Computed values

AgPd<sub>6</sub>Ba<sub>2</sub>Sb (C2/m, No. 12) | r²SCAN | ħω_p 2.55 eV | Fermi velocity v<sub>F</sub> (rms) 3.99 ×10⁵ m/s | ρ<sub>0λ</sub> product 32.0 ×10⁻¹⁶ Ω m² | minimum plasma frequency 1.88 eV | ω<sub>p</sub>,max 2.88 eV | resistivity × MFP along the best axis 26.7 ×10⁻¹⁶ Ω m²
CaAgZn2 (Cmcm) | r²SCAN | ħω_p 5.30 eV | Fermi velocity v<sub>F</sub> (rms) 6.47 ×10⁵ m/s | ρ<sub>0λ</sub> product 12.6 ×10⁻¹⁶ Ω m² | minimum plasma frequency 4.34 eV | ω<sub>p</sub>,max 6.54 eV | resistivity × MFP along the best axis 8.98 ×10⁻¹⁶ Ω m²
Pt<sub>3</sub>PdSr<sub>2</sub>Ge<sub>4</sub> (P-4m2, No. 115) | r²SCAN | ħω_p 4.62 eV | Fermi velocity v<sub>F</sub> (rms) 6.11 ×10⁵ m/s | ρ<sub>0λ</sub> product 14.4 ×10⁻¹⁶ Ω m² | minimum plasma frequency 2.82 eV | ω<sub>p</sub>,max 5.29 eV | resistivity × MFP along the best axis 10.7 ×10⁻¹⁶ Ω m²
Ti4MnFe3 (P4/mmm) | r²SCAN | ħω_p 3.66 eV | Fermi velocity v<sub>F</sub> (rms) 4.31 ×10⁵ m/s | ρ<sub>0λ</sub> product 17.8 ×10⁻¹⁶ Ω m² | minimum plasma frequency 2.69 eV | ω<sub>p</sub>,max 4.06 eV | resistivity × MFP along the best axis 14.2 ×10⁻¹⁶ Ω m²